Computed values

- HfSnPt2S8, sheet: HSE06 (remark: doubtful: it includes the strain energy of another functional's geometry) energy of mixing from HfPtS4 and SnPtS4 as such sheets 16.78 meV/atom